{"compound": "a-HfO2 with a surface OH coverage of 6.7 per nm²", "system": "reaction O-H* + HfCp(NMe2)3 → O-Hf(C5H5)(NMe2)2* + HNMe2 (HfCp(NMe2)3 = (cyclopentadienyl)tris(dimethylamido)hafnium) at a full inhibitor layer of iodoethane (bound by EtI → C2H5* + I*; 1.7 per nm²), 10 Pa gas pressure, 1.19 nm² cell", "method": "transition-state theory on optB88-vdW//r²SCAN+rVV10", "remark": "not checked against measurements; a spectator ligand has slipped on or left its metal; from a constrained structure, not a true saddle; one patch of a glass that a learned potential made; with estimated vibrations", "log10 of the net rate per site in s⁻¹, ignoring competing reactions (150 °C)": -2.0, "log10 of the net rate per site in s⁻¹, ignoring competing reactions (250 °C)": -3.0, "log10 of the net rate per site in s⁻¹, ignoring competing reactions (350 °C)": -3.6}
{"compound": "amorphous SiO2 with 4.1 OH per nm²", "system": "reaction O-[C3H9Si]* + AlMe2(OiPr) → O-AlMe(OiPr)* + [C3H9Si]Me (AlMe2(OiPr) = isopropoxodimethylaluminium) at a full inhibitor layer of (dimethylamino)trimethylsilane (bound by SiMe3(NMe2) + H* → SiC3H9* + C2H7N; 2.8 per nm²), 1.45 nm² cell, gas at 10 Pa", "method": "transition-state theory on optB88-vdW//r²SCAN+rVV10", "remark": "not checked against measurements; one patch of a glass that a learned potential made; the slab has a lower form; with estimated vibrations", "log10 of the net rate per site in s⁻¹, ignoring competing reactions (150 °C)": -14.5, "log10 of the net rate per site in s⁻¹, ignoring competing reactions (250 °C)": -12.6, "log10 of the net rate per site in s⁻¹, ignoring competing reactions (350 °C)": -11.2}
{"compound": "amorphous Si3N4 with surface densities of 4.3 NH2 and 4.3 NH per nm²", "system": "reaction NH2* + toluidine → C7H8N* + NH3 (toluidine = p-toluidine), 10 Pa gas pressure, 1.16 nm² cell", "method": "transition-state theory on rev-vdW-DF2//r²SCAN+rVV10", "remark": "this method missed its lab check on sticking probabilities; crowded by its periodic images; its edge-sharing tetrahedra may be unusually reactive; one patch of a glass that a learned potential made; the slab has a lower form; with estimated vibrations", "log10 of the net rate per site in s⁻¹, ignoring competing reactions (150 °C)": -13.1, "log10 of the net rate per site in s⁻¹, ignoring competing reactions (250 °C)": -11.0, "log10 of the net rate per site in s⁻¹, ignoring competing reactions (350 °C)": -9.5, "log10 of the net rate per site in s⁻¹, ignoring competing reactions (450 °C)": -8.4}
{"compound": "bare Ru(0001)", "system": "reaction [C2H5S]* + HfCl4 → Cl* + [C2H5S]HfCl3 at a full inhibitor layer of ethanethiol (bound by EtSH → C2H5S* + ½ H2; 6.3 per nm²), 1.57 nm² cell, gas at 10 Pa", "method": "transition-state theory on rev-vdW-DF2//r²SCAN+rVV10", "remark": "not checked against measurements; from a constrained structure, not a true saddle; with estimated vibrations", "log10 of the net rate per site in s⁻¹, ignoring competing reactions (150 °C)": -20.1, "log10 of the net rate per site in s⁻¹, ignoring competing reactions (250 °C)": -16.4, "log10 of the net rate per site in s⁻¹, ignoring competing reactions (350 °C)": -13.8}
{"compound": "clean W(110) surface", "system": "reaction PhSH → SPh* + H* (by S-H scission; PhSH = benzenethiol), 10 Pa gas pressure, 1.13 nm² cell", "method": "transition-state theory on rev-vdW-DF2//r²SCAN+rVV10", "remark": "this method missed its lab check on sticking probabilities; an upper limit; no saddle was found", "log10 of the net rate per site in s⁻¹, ignoring competing reactions (150 °C)": 4.4, "log10 of the net rate per site in s⁻¹, ignoring competing reactions (250 °C)": 4.3, "log10 of the net rate per site in s⁻¹, ignoring competing reactions (350 °C)": 4.3, "log10 of the net rate per site in s⁻¹, ignoring competing reactions (450 °C)": 4.3}
{"compound": "a-Al2O3 with a surface OH coverage of 7.2 per nm²", "system": "reaction O-H* + Mo(PhEt)2 → O-Mo(PhEt)(PhEt·H)* (Mo(PhEt)2 = bis(ethylbenzene)molybdenum) at a full inhibitor layer of bis(dimethylamino)dimethylsilane (bound by SiMe2(NMe2)2 + H* → SiC4H12N* + C2H7N; 1.8 per nm²), 10 Pa gas pressure, 1.11 nm² cell", "method": "transition-state theory on r²SCAN+rVV10", "remark": "not checked against measurements; a spectator ligand has slipped on or left its metal; an unconfirmed saddle; crowded by its periodic images; one patch of a glass that a learned potential made; the product can fall back, so it assumes a further step that takes 1 s; the slab has a lower form; with estimated vibrations", "log10 of the net rate per site in s⁻¹, ignoring competing reactions (150 °C)": -30.6, "log10 of the net rate per site in s⁻¹, ignoring competing reactions (250 °C)": -27.5, "log10 of the net rate per site in s⁻¹, ignoring competing reactions (350 °C)": -25.6}
{"compound": "clean TiN(100)", "system": "reaction Mo(cht)(CO)3 → C10H7MoO3* + H* (by C-H scission, on the surface's metal atoms; Mo(cht)(CO)3 = tricarbonyl(cycloheptatriene)molybdenum) at a full inhibitor layer of acetic acid (bound by AcOH → C2H3O2* + ½ H2; 5.6 per nm²), 10 Pa gas pressure, 1.78 nm² cell", "method": "transition-state theory on r²SCAN+rVV10", "remark": "not checked against measurements; from a constrained structure, not a true saddle; the final products' energy is unknown; with estimated vibrations", "log10 of the net rate per site in s⁻¹, ignoring competing reactions (150 °C)": -43.5, "log10 of the net rate per site in s⁻¹, ignoring competing reactions (250 °C)": -35.8, "log10 of the net rate per site in s⁻¹, ignoring competing reactions (350 °C)": -30.6}
{"compound": "clean Cu(111) surface", "system": "reaction HfCl4 → HfCl3* + Cl* at a full inhibitor layer of hexafluoroacetylacetone (enol) (bound by Hhfac → C5HO2F6* + ½ H2; 2.7 per nm²), less one molecule per cell,, 10 Pa gas pressure, 1.48 nm² cell", "method": "transition-state theory on rev-vdW-DF2//r²SCAN+rVV10", "remark": "not checked against measurements; the inhibitors move aside, over an unknown barrier; the product can fall back, so it assumes a further step that takes 1 s; with estimated vibrations", "log10 of the net rate per site in s⁻¹, ignoring competing reactions (150 °C)": -6.9, "log10 of the net rate per site in s⁻¹, ignoring competing reactions (250 °C)": -7.9, "log10 of the net rate per site in s⁻¹, ignoring competing reactions (350 °C)": -8.5}
{"compound": "amorphous MoO3 with 4.1 × 10¹⁴ OH/cm² (model of Mo native oxide)", "system": "reaction [C2H5O]* + Hf(NMe2)4 → NMe2* + [C2H5O]Hf(NMe2)3 (Hf(NMe2)4 = tetrakis(dimethylamido)hafnium) at a full inhibitor layer of ethanol (bound by EtOH + OH* → C2H5O* + H2O; 3.4 per nm²), 10 Pa gas pressure, 1.46 nm² cell", "method": "transition-state theory on optB88-vdW//r²SCAN+rVV10", "remark": "not checked against measurements; from a constrained structure, not a true saddle; its electronic state is in doubt; one patch of a glass that a learned potential made; with estimated vibrations", "log10 of the net rate per site in s⁻¹, ignoring competing reactions (150 °C)": 4.1, "log10 of the net rate per site in s⁻¹, ignoring competing reactions (250 °C)": 4.1, "log10 of the net rate per site in s⁻¹, ignoring competing reactions (350 °C)": 4.0}